At the DFT-HSE06 level, HfGaSi (hafnium gallium silicide) [Imma, No. 74] shows a calculated band-gap energy of 0.00 eV.

According to DFT-PBEsol, GaAlAsSb [P3m1, No. 156] (-1.2% isotropic strain within the (0001) plane) has a calculated band-gap energy of 0.33 eV.